Computed values

At the LAK on r2SCAN geometries level, an O atom (bonded to 2 In and 1 Ga; 3.69 Å from the defect) at an O vacancy holding one H (charge -1; as H on metal; the missing O was bonded to 2 In and 1 Ga; nearest metals Ga at 1.6 Å, In at 1.9 Å, In at 2.3 Å, In at 3.2 Å and Zn at 3.3 Å) in amorphous phase of In-Ga-Zn-O with 1:2:1 cation stoichiometry (remark: such values missed their lab check; a learned potential made the glass; metals trap two of the electrons, and in HSE06 such forms are almost never as stable as charge +1) shows an oxygen-17 quadrupolar coupling C_Q of 4.35 MHz. According to HSE06 on r2SCAN geometries, an O atom (bonded to 1 In and 3 Zn; 2.87 Å from the defect) at an O vacancy (charge 0; the missing O was bonded to 1 In and 2 Zn; nearest metals Zn at 1.6 Å, Zn at 1.7 Å, In at 1.9 Å, Zn at 3.0 Å and Zn at 3.0 Å) in amorphous phase of In-Ga-Zn-O with 1:3:6 cation stoichiometry (remark: such values missed their lab check; a learned potential made the glass) has an oxygen-17 quadrupolar coupling C_Q of -3.08 MHz. At the r2SCAN meta-GGA level, GaAs (F-43m) with 6.25% of the As atoms replaced by Si (1.4×10²¹ cm⁻³) (neutral dopants on a regular lattice, r2SCAN cell of the dopant-free crystal, SOC off) (remark: the same calculation in HSE06 missed its lab check) shows a calculated change in Eg with doping (host-like valence edge to host-like conduction edge) of 0.022 eV. According to PBE0-D3(BJ) on r2SCAN+rVV10 geometries, one CH4 molecule in SiO2 in non-crystalline form (guest in the most stable position of one cell, its centre 3.24 Å from the nearest atom of the empty glass, nearest guest–host pair H–O at 2.65 Å) (remark: not checked against measurements; a learned potential made the glass) has a dissolution energy (referenced to the free gas, negative if favorable) of -0.34 eV. At the r2SCAN+rVV10 level, N adatom on clean β-Ga2O3(010) (surface coverage 0.73 /nm²) (remark: the surface is metastable, as it has a lower form; a bond of the surface opens) shows a shortest bond from adsorbate N to surface Ga of 1.97 angstrom and a shortest bond from adsorbate N to surface O of 1.33 angstrom. At the r2SCAN on HSE06 geometries level, vanadium (V, which isn't a vacancy) on Si's site in diamond cubic Si (Fd-3m) (charge 0, spin 1/2, about D2d symmetry, nucleus: V with 4 Si at 2.45 to 2.46 Å, part of the defect and with the most spin) (remark: not checked against measurements; the ground state is unsure; sensitive to the k-mesh) shows a quadrupole coupling constant e²qQ/h for ⁵¹V of -4.36 MHz. According to r2SCAN meta-GGA, an O atom (bonded to 1 In and 2 Ga; 3.03 Å from the defect) at an O vacancy holding one H (charge +1; as H on metal; the missing O was bonded to 3 In and 1 Ga; nearest metals Ga at 1.8 Å, In at 2.3 Å, In at 2.4 Å, Ga at 3.2 Å and In at 3.3 Å) in amorphous In-Ga-O with In:Ga = 1:1 (remark: such values missed their lab check; a learned potential made the glass) has an oxygen-17 quadrupolar coupling C_Q of 5.83 MHz and an electric field gradient asymmetry parameter of 0.19. At the r2SCAN-D4//ωB97X-D3(BJ) level, the gas-phase dissociative electron attachment e⁻ + GaMe2F → GaMe2 + F⁻ (remark: not checked against measurements) shows a thermochemical threshold at 0 K of 2.49 eV. According to ωB97X-D3(BJ), gaseous BH3(NCMe)⁺ (doublet, cation of: (acetonitrile)trihydridoboron) has a maximum Hirshfeld spin population on a single terminal H atom bonded to the central B of 0.19 and a Hirshfeld spin population on the acetonitrile ligand of 0.13. According to HSE06 on r2SCAN geometries, an In atom (bonded to 5 O; 3.08 Å from the defect) at an O vacancy (charge +2; the missing O was bonded to 1 In, 2 Ga and 1 Zn; nearest metals In at 2.2 Å, Zn at 2.4 Å, Ga at 2.5 Å, Ga at 2.8 Å and In at 3.1 Å) in amorphous InGaZnO4 (cooled at 3 K/ps) (remark: such values missed their lab check, which had only other elements; a learned potential made the glass) has a C_Q(¹¹⁵In) of -182 MHz. At the HSE06 on r2SCAN geometries level, an O atom (bonded to 1 In and 3 Zn; 3.17 Å from the defect) at interstitial H (charge -1; as a hydroxyl; nearest metals Zn at 2.4 Å, Zn at 2.5 Å, Zn at 2.6 Å, In at 2.8 Å and Zn at 3.1 Å) in amorphous phase of In-Ga-Zn-O with 1:1:2 cation stoichiometry (remark: such values missed their lab check; a learned potential made the glass; it may ionize in a larger cell; metals trap two of the electrons, and in HSE06 such forms are almost never as stable as charge +1) shows an oxygen-17 quadrupolar coupling C_Q of -2.47 MHz. At the harmonic transition-state theory on r2SCAN+rVV10//rev-vdW-DF2 level, the reaction AlFI2* → AlFI* + I* on Al-terminated γ-TiAl(110) (remark: the same calculation in rev-vdW-DF2 missed its lab check on barriers; the slab's lower magnetic state isn't used) shows a log10(k1/s⁻¹), forward step, T = 200 °C of 10.2, a log10(k1/s⁻¹), forward step, T = 300 °C of 10.6, a log10(k1/s⁻¹), forward step, T = 400 °C of 10.9, a log10 of the site-normalized backward rate constant in s⁻¹ at unit coverages, 300 °C of 12.1 and a common logarithm of the reaction probability per molecule striking the surface from the gas at 300 °C of 0.0. According to scalar-relativistic PBE0, the chromium–rubidium neutral-atom pair in isolation (pair energy minus the sum of the isolated-atom energies, lowest state found) (remark: not checked against measurements) has a pair potential V(r) at r = 1.2 Å of 53.40 eV, a pair potential V(r) at r = 1.3 Å of 35.89 eV, a pair potential V(r) at r = 1.4 Å of 24.45 eV, a pair potential V(r) at r = 1.5 Å of 16.83 eV, a pair potential V(r) at r = 1.6 Å of 11.50 eV and a pair potential V(r) at r = 1.8 Å of 5.547 eV. According to ωB97X-D3(BJ), gaseous WF3(OH)⁻ (doublet, anion of: trifluoro(hydroxo)tungsten) has a net atomic charge of tungsten in the Hirshfeld scheme of 0.17 e, a lowest Hirshfeld partial charge on any F atom of -0.35 e, a highest q_Hirshfeld among the F atoms of -0.27 e, a total Hirshfeld charge on the hydroxido ligand of -0.22 e, a spin population (Hirshfeld) of the tungsten atom of 0.86 and a minimum Hirshfeld spin population on any F atom of 0.00. According to RPBE//rev-vdW-DF2, the reaction Ta(N(CH3)2)5(g) + 3 Al(CH3CH(CH2)CH3)3(g) → Al3Ta(s) + 9/2 CH3CH(CH3)CH3(g) + 9/2 CH3C(CH2)CH3(g) + 5 CH3NCH2(g) + 5/2 H2(g) (remark: this method missed its lab check, putting depositions too far uphill) has an electronic energy change of the reaction, ΔE of 2.16 eV, a ΔG at 200 °C with each gas at 1 bar of -7.93 eV, a ΔG at 300 °C with each gas at 1 bar of -9.80 eV and a ΔG at 400 °C with each gas at 1 bar of -11.65 eV. According to PBE0-D3(BJ)//ωB97X-D3(BJ), gaseous Al(tBu)Cl2 (name: (tert-butyl)dichloroaluminium) (remark: not checked against measurements) has an electron affinity E(optimized neutral) − E(optimized anion) of 1.05 eV and an anion vertical detachment energy of 2.03 eV.